DFT results

Within r2SCAN, rhombohedral Sr6Nb7O21 in R-3, No. 148 is found to have a ρ × λ (worst axis) of 21.6 ×10⁻¹⁶ Ω m².
Within r2SCAN, tetragonal SrLaY2Co in P4/mmm, No. 123 is found to have a ρ × λ (worst axis) of 37.7 ×10⁻¹⁶ Ω m².